{"formula": "TaO", "sg": "P4/nmm", "case": "+2.4% uniaxial strain along [001]", "xc": "DFT-HSE06", "density of states within about 0.2 eV of the Fermi level [states/eV per atom]": 0.527, "mean Fermi velocity [10⁵ m/s]": 4.440}
{"formula": "AlO₄V", "sg": "Cmcm, orthorhombic", "xc": "DFT (LDA)", "long-wavelength refractive index (mean over directions)": 2.044}
{"formula": "HgSe₂Zn", "sg": "Cm, monoclinic", "case": "at a pressure of 4 GPa", "xc": "DFT-HSE06", "calculated smallest direct gap [eV]": 1.059}
{"formula": "B19 MoRh", "sg": "Pmma, orthorhombic", "case": "uniaxial strain ∥ [010]: +2.4%, transverse dimensions constant", "xc": "DFT-PBEsol", "lowest optical phonon at the zone centre (negative if imaginary) [cm⁻¹]": 68.91}
{"formula": "AlTa₄W₅", "sg": "P4/mmm, tetragonal", "xc": "HISS+SOC", "density of states within about 0.2 eV of the Fermi level [states/eV per atom]": 0.488}
{"formula": "Mg₅PdZn", "sg": "P4/mmm, tetragonal", "xc": "DFT-r2SCAN", "density [g/cm³]": 3.492, "mean distance to the nearest neighbour [Å]": 2.780, "lattice constant a [Å]": 4.530, "lattice constant c [Å]": 6.797, "mean distance from the Zn site to its 12 nearest neighbours [Å]": 3.049}
{"formula": "C₂Mo₂NbTi", "sg": "Pm, monoclinic", "xc": "r2SCAN+rVV10", "volume [Å³ per atom]": 13}
{"formula": "O₈TaVZn₃", "sg": "Cmc2₁, orthorhombic", "xc": "DFT-r2SCAN", "remark": "doubtful", "mean electron effective mass [electron masses]": 4.71}
{"formula": "Cd₂MgSe₈Zn₅", "sg": "P3m1, trigonal", "xc": "DFT-r2SCAN", "remark": "doubtful: two programs disagree under PBEsol", "hole mass (harmonic mean over directions) [m_e]": 0.446}
{"formula": "CdCsLiO₂", "sg": "P3m1, trigonal", "xc": "DFT-PBEsol", "lowest optical phonon at the zone centre (negative if imaginary) [cm⁻¹]": 54.46, "mean electronic relative permittivity": 4.522, "long-wavelength refractive index (mean over directions)": 2.126}
{"formula": "GeNb₂SiTa₂", "sg": "P4mm, tetragonal", "xc": "AM05", "calculated band gap [eV]": 0.0}
{"formula": "FeGaSi", "sg": "F-43m, cubic", "case": "in the FeGaGe lattice", "xc": "DFT-HSE06", "remark": "doubtful: the cells may be in different spin or electronic states, so their differences needn't come from the stated change", "lowest optical phonon at the zone centre (negative if imaginary) [cm⁻¹]": 215.3}
{"formula": "CN₂O₂Y₂", "sg": "P6₃/mmc, hexagonal", "case": "+0.75% [0001] uniaxial strain", "xc": "DFT-r2SCAN", "lowest optical phonon at the zone centre (negative if imaginary) [cm⁻¹]": 24.21, "mean electronic relative permittivity": 3.795, "long-wavelength refractive index (mean over directions)": 1.948, "birefringence (extraordinary less ordinary index)": 0.283}
{"formula": "Co₄ScZn", "sg": "F-43m, cubic", "xc": "DFT (LDA)", "calculated band gap [eV]": 0.0}
{"formula": "AlPt2Si2", "sg": "C2/m", "xc": "DFT-HSE06", "calculated band gap [eV]": 0.0}
{"formula": "Mg₃S₂Se", "sg": "Cmcm, orthorhombic", "xc": "DFT-PBEsol", "highest zone-centre vibration of the computed cell [cm⁻¹]": 396.9, "energy of mixing from MgSe and MgS in the P63/mmc structure [meV/atom]": 9.387}
{"formula": "CoGeIrTi", "sg": "I-4m2, tetragonal", "case": "+2% [001] uniaxial strain", "xc": "DFT-HSE06", "calculated band gap [eV]": 0.0}
{"formula": "Al₂LiPd", "sg": "Fm-3m, cubic", "xc": "DFT-r2SCAN", "electron-phonon coupling constant λ": 0.283, "electrons' mean free path at 300 K [nm]": 19.86}
{"formula": "As₂Ga₅Sb₃", "sg": "R3m, rhombohedral", "xc": "MACE-MPA-0 (machine-learned potential)", "lowest optical phonon at the zone centre (negative if imaginary) [cm⁻¹]": 32.56}
{"formula": "Mo₃Ta₂V", "sg": "P4/mmm, tetragonal", "xc": "PET-OMat-S (machine-learned potential)", "elastic constant C44 [GPa]": 33.25, "Poisson's ratio (Hill average)": 0.391, "longitudinal speed of sound in a polycrystal [km/s]": 4.882, "transverse speed of sound in a polycrystal [km/s]": 2.064, "elastic Debye temperature [K]": 275.2}
{"formula": "Po3SeS5", "sg": "P1", "xc": "HSE06+D3(BJ)", "formation energy [eV per atom]": -0.1}
{"formula": "AlB2-type BaGa₂", "xc": "r2SCAN+SOC", "volume [Å³ per atom]": 29}
{"formula": "PbO", "sg": "I4/m", "case": "+3.6% shear strain between [100] and [001]", "xc": "r2SCAN+rVV10", "mean distance to the nearest neighbour [Å]": 2.221, "shortest distance from O to its first shell of neighbours [Å]": 2.220, "longest distance from O to its first shell of neighbours [Å]": 2.232}
{"formula": "Mg₄SeTe₃", "sg": "I-42m, tetragonal", "case": "(001) biaxial strain, ε = -1.6%", "xc": "DFT-r2SCAN", "lattice constant a [Å]": 6.237, "lattice constant c [Å]": 12.91, "density [g/cm³]": 3.697, "mean distance to the nearest neighbour [Å]": 2.664, "shortest distance from Mg to its first shell of neighbours [Å]": 2.594, "longest distance from Mg to its first shell of neighbours [Å]": 2.793}